Formula  Space group  Case  Method  Remark  Result
Pd11PtAl4  Amm2  -  EAM (force field)  doubtful  bulk modulus 148 GPa
Cr3C2  Cmcm  -  optB88-vdW  -  density of states N(E) averaged over approximately E_F ± 0.4 eV 0.781 states/eV per atom
MnFeAl2  -  (110) film, slab thickness of about 8 Å  vdW-DF-C09  -  density of states N(E) averaged over approximately E_F ± 0.2 eV 0.704 states/eV per atom; degree of spin polarisation around E_F -41.09 %; largest local spin magnetic moment μ_spin 2.885 μ_B
CdHg2STe2(100) surface  Imm2  4.5 Å thick film  HISS+SOC  -  EA 3.81 eV
Ti4IrCo  P4/mmm  W substituting for Ti (next to 4 Co, 1 Ir and 9 Ti), 1 in 16  optB86b-vdW  -  density of states N(E) averaged over approximately E_F ± 0.4 eV 0.737 states/eV per atom; degree of spin polarisation around E_F 0.12 %; net spin magnetic moment per cell 0.487 μ_B; largest local spin magnetic moment μ_spin 0.167 μ_B
La2Pd7PtAl6  Pm  -  r2SCAN meta-GGA  -  density of states N(E) averaged over approximately E_F ± 0.4 eV 0.437 states/eV per atom; alloy formation enthalpy from the R-3m parent compounds LaPt4Al3 and LaPd4Al3 9.875 meV atom⁻¹
La6PtSe5  C2/m  Hf-on-La substitution (site 1 of 2), 1 in every 18 substituted  PET-OMAD-S (machine-learned potential)  -  substitution energy 1.97 eV
Sc4Pt2CuCd  C2/m  -  r2SCAN meta-GGA  -  density of states N(E) averaged over approximately E_F ± 0.4 eV 0.591 states/eV per atom
Ir3RhCo4Al8  P4/mmm  -  BEEF-vdW  -  total magnetic moment per atom 0.06 μB/atom
La3Ti2N6(101) surface  I4/mmm  7.7 Å thick film  r2SCAN meta-GGA  -  density of states N(E) averaged over approximately E_F ± 0.2 eV 0.261 states/eV per atom
La3Pt4Ge2Si2  Immm  neutral Pt-site vacancy (4-fold site), supercell of 33 atoms  r2SCAN meta-GGA  -  mean outward relaxation of the nearest neighbours around the defect 0.028 angstrom; maximum host-atom displacement 0.174 angstrom
ordered PbS0.75Se0.25(001) surface  Pmmn  16.8 Å thick film  MS0  -  ionization energy 4.68 eV
Ba2SrCl6  Immm  (100) surface, 10.1 Å film  PET-OMat-S (machine-learned potential)  -  E_surf 0.23 J/m²
Ta3Nb2CrC6  P3m1  Mn-on-Cr substitution, 1 in every 4 substituted  r²SCAN+rVV10  -  density of states N(E) averaged over approximately E_F ± 0.4 eV 0.316 states/eV per atom; degree of spin polarisation around E_F -1.84 %; net spin magnetic moment per cell 9.099 μ_B; largest local spin magnetic moment μ_spin 2.758 μ_B
Rb2VF2Cl4  C2/m  -  DFT (PBEsol)  -  lowest optical phonon frequency at Γ (imaginary shown as negative) 26.95 1/cm
Ca4H3F5  P-43m  -  DFT (PBEsol)  -  average electron effective mass 1.51 m_0